DFT results

crystal	system	method	remark	energy change on moving the solute from a substitutional site in bulk Ru to the most stable segregation site [eV]
F solute at the hcp Ru Σ7 (0001) twist grain boundary	areal solute density 1/1.33 nm⁻²	RPBE	the same calculation in r2SCAN missed its lab check	-1.51